Simulation summary

tetragonal BaYPt$_2$ (P4/mmm) was studied in LDA, where its DOS near E$_F$ (about ±0.2 eV) equals 0.461 states/eV per atom and its mean Fermi velocity ⟨v$_F$⟩ equals 5.708 10⁵ m/s.

Within LDA, the (100) surface of VGeSb (P4/nmm) (3.6 Å film) is found to have a DOS near E$_F$ (about ±0.2 eV) of 0.631 states/eV per atom, a spin polarisation in the vicinity of the Fermi level of 34.01 % and a largest atomic spin magnetic moment of 2.097 Bohr magnetons.